A Ga atom (bonded to 4 O; 2.76 Å from the defect) at interstitial H (charge -1; as a hydroxyl; nearest metals Zn at 2.4 Å, Ga at 2.4 Å, Ga at 2.8 Å, Ga at 3.4 Å and Ga at 3.6 Å) in a-InGaZnO4 model prepared by cooling at 270 K/ps was studied in HSE06 on r2SCAN geometries (remark: such values missed their lab check; a learned potential made the glass; metals trap two of the electrons, and in HSE06 such forms are almost never as stable as charge +1; includes a lasting rearrangement of the glass), where its ⁷¹Ga quadrupole coupling C_Q (eQV_zz/h) equals -24.9 MHz.